Computed values

Compound & Symmetry & Theory & Mixing energy relative to ZnSe and BeSe in the F$\bar{4}$3m structure [meV/atom] \\
\hline
BeZnSe$_{2}$ & P$\bar{4}$m2 & r²SCAN & 26.28 \\